With HSE06 hybrid DFT, we obtain for Sn replacing Ga, plus added H, near the interface of an amorphous SiO<sub>2</sub> layer on amorphous InGaZnO<sub>4</sub> (z = 0.2 Å into amorphous InGaZnO<sub>4</sub>, with z = 0 at interface 1) (remark: one site in one model; not checked against measurements) a passivation reaction energy referenced to H<sub>2</sub> molecules, with the Fermi level at mid-gap of amorphous InGaZnO<sub>4</sub> (negative = exothermic) of -1.72 eV.
Calculations on defect complex of an oxygen vacancy and an added hydrogen atom near the a-HfO<sub>2</sub>/a-InGa<sub>3</sub>Zn<sub>2</sub>O<sub>8</sub> heterointerface (z = 2.0 Å into amorphous HfO<sub>2</sub>, with z = 0 at interface 1) with HISS (remark: one site in one model; includes a wider rearrangement of the stack; a lower structure may be missing; the passivant doesn't stay bonded at the defect; not checked against measurements) yield a passivation reaction energy referenced to H<sub>2</sub> molecules, with the Fermi level at mid-gap of amorphous InGa<sub>3</sub>Zn<sub>2</sub>O<sub>8</sub> (negative = exothermic) of -2.76 eV.
Calculations on a Si dangling bond (backed by three Si, a model of the Pb1 centre) with added H near the interface of SiO2 on Si(001) (0.7 Å into the Si from interface 2) with HISS (remark: one site in one model; a lower structure may be missing; the same calculation in HSE06 missed its lab check) yield an E(products) − E(reactants) for passivation by atom exchange with molecular H<sub>2</sub>, with ε<sub>F</sub> at silicon midgap of -1.28 eV.
With HSE06 hybrid DFT, we obtain for Ti replacing In, plus added H, near the interface of an amorphous HfO<sub>2</sub> layer on amorphous In<sub>3</sub>GaZn<sub>2</sub>O<sub>8</sub> (z = 3.1 Å into amorphous In<sub>3</sub>GaZn<sub>2</sub>O<sub>8</sub>, with z = 0 at interface 1) (remark: one site in one model; not checked against measurements) a passivation reaction energy referenced to H<sub>2</sub> molecules, with the Fermi level at mid-gap of amorphous In<sub>3</sub>GaZn<sub>2</sub>O<sub>8</sub> (negative = exothermic) of -1.45 eV.
With HISS, we obtain for defect complex of an oxygen vacancy and an added hydrogen atom near the a-HfO<sub>2</sub>/a-In<sub>2</sub>O<sub>3</sub> heterointerface (z = 0.6 Å into amorphous In<sub>2</sub>O<sub>3</sub>, with z = 0 at interface 1) (remark: one site in one model; a lower structure may be missing; the passivant doesn't stay bonded at the defect; includes a wider rearrangement of the stack; not checked against measurements) a passivation reaction energy referenced to H<sub>2</sub> molecules, with the Fermi level at mid-gap of amorphous In<sub>2</sub>O<sub>3</sub> (negative = exothermic) of -3.44 eV.
Calculations on defect complex of an oxygen vacancy and an added hydrogen atom near the a-HfO<sub>2</sub>/a-InGaZn<sub>4</sub>O<sub>7</sub> heterointerface (z = 6.7 Å into amorphous InGaZn<sub>4</sub>O<sub>7</sub>, with z = 0 at interface 1) with HISS (remark: one site in one model; a lower structure may be missing; the passivant doesn't stay bonded at the defect; includes a wider rearrangement of the stack; its depth differs with its charge; not checked against measurements) yield a passivation reaction energy referenced to H<sub>2</sub> molecules, with the Fermi level at mid-gap of amorphous InGaZn<sub>4</sub>O<sub>7</sub> (negative = exothermic) of -1.72 eV.
Calculations on Sn on Ga's site with added H near the interface of amorphous Al2O3 on amorphous InGa3Zn2O8 (2.2 Å into the amorphous InGa3Zn2O8 from interface 1) with HISS (remark: one site in one model; not checked against measurements) yield a passivation reaction energy referenced to H<sub>2</sub> molecules, with the Fermi level at mid-gap of amorphous InGa<sub>3</sub>Zn<sub>2</sub>O<sub>8</sub> (negative = exothermic) of -1.78 eV.